Calculated properties

Calculations on MgTiGa₆ (No. 123) with MACE-MPA-0 (machine-learned potential) yield a volume of 17.0 Å³ per atom.

Calculations on Sr₄BiAs (No. 63) with OFR2 yield a volume of 35.1 Å³ per atom.

Calculations on ZrTiW₄ (No. 216) with LAK yield a volume of 18.2 Å³ per atom.

With optB88-vdW, we obtain for In₄BiSb₃ (No. 215) (+0.8% uniaxial strain along [001]) a volume of 38.1 Å³ per atom.

Calculations on Sr₂CoZnO₂Se₂ (No. 156) (-0.5% uniaxial strain along [11-20]) with HSE (remark: not the ground state) yield a volume of 20.7 Å³ per atom.

With PET-OMat-S (machine-learned potential), we obtain for Cu₂ZnPbSe₄ (No. 82) (at 6 GPa) a volume of 22.5 Å³ per atom.

With r²SCAN, we obtain for NaAuSe (F-43m) a volume of 22.2 Å³ per atom.

Calculations on YFI₂ (No. 194) with PET-MAD-S 1.6+D3(BJ) (machine-learned potential) yield a volume of 28.0 Å³ per atom.